Simulation summary

Crystal  Case  Functional  Remark  Binding energy relative to 2 separated F interstitials 6.3 Å deep in amorphous InGaZnO4 (positive for binding), with the Fermi level at the a-InGaZnO4 CBM [eV]
V_O–2F complex near the interface of a-Al2O3 on a-InGaZnO4  distance from interface 2 into the amorphous InGaZnO4: 6.6 Å  r²SCAN  one site in one model; a lower structure may be missing; includes a wider rearrangement of the stack; not checked against measurements  1.86